DFT results

| Formula | Symmetry | Functional | Result | measured |
|---|---|---|---|---|
| NaLa₅Te₈ | I-4 | DFT-r2SCAN | shear modulus 24 GPa; Young's modulus 62 GPa | - |
| Sc₄Zn₃Ga | Im-3m | DFT-r2SCAN | width of the hyperbolic range of photon energy 0.00 eV; chroma C* 4; lightness L* 77; redness a* 2; yellowness b* 3; least plasma energy over polarisations 4.20 eV | - |
| AgRhTe4 | P21/c | DFT-r2SCAN | density 7.80 g/cm³; energy above competing phases 6 meV/atom; cohesive energy 3.16 eV/atom; states at Fermi level 0.34 per eV per atom | - |
| Bi₂Si₃O₉ | P6₃/m | r2SCAN with independent particles and HSE06's gap, at long wavelengths | long-wave birefringence by independent particles 0.037; long-wave refractive index by independent particles 1.80 | - |
| CdZn₂Se₃ | Cc | derived from AMSET without the carriers' screening of phonons (r2SCAN's bands fitted to HSE06's, with spin-orbit coupling), and from the phonons' Boltzmann equation (r2SCAN+rVV10) | peak figure of merit with electrons at 900 K for the lattice scaled from 300 K 0.227 | - |
| Cd4TeS3 | R3m | r2SCAN+rVV10 | lattice thermal conductivity along a at 300 K by the Boltzmann equation in r2SCAN 4.26 W/(m K); lattice thermal conductivity along b at 300 K by the Boltzmann equation in r2SCAN 4.26 W/(m K); lattice thermal conductivity along c at 300 K by the Boltzmann equation in r2SCAN 2.70 W/(m K); free path beyond which half of the heat is carried at 300 K by the Boltzmann equation in r2SCAN 31.4 nm; mean lattice thermal conductivity with one isotope of each element at 300 K by the Boltzmann equation in r2SCAN 3.82 W/(m K); share of the heat-carrying phonons' scattering that is by four-phonon collisions at 300 K by the Boltzmann equation in r2SCAN 32.0 % | - |
| CuMg₁₄HgO₁₆ | Pmmm | r2SCAN+U | density 4.59 g/cm³; energy above competing phases 66 meV/atom | - |
| chalcopyrite zinc germanium phosphide | - | Boltzmann equation in r2SCAN | share of the lattice thermal conductivity that is tunnelling between modes at 300 K by the Boltzmann equation in r2SCAN 0.51 %; ratio of the best direction's lattice thermal conductivity to the worst's at 300 K by the Boltzmann equation in r2SCAN 1.00; lattice thermal conductivity in its worst direction at 300 K by the Boltzmann equation in r2SCAN 41.46 W/(m K); mean width of the phonons, as a share of their frequency, at 300 K by the Boltzmann equation in r2SCAN 0.72 %; mean lattice thermal conductivity at 300 K by the Boltzmann equation in r2SCAN 41.46 W/(m K) | thermal conductivity 0.35 W/(cm K), or 35 W/(m K) (chalcopyrite, single crystal) |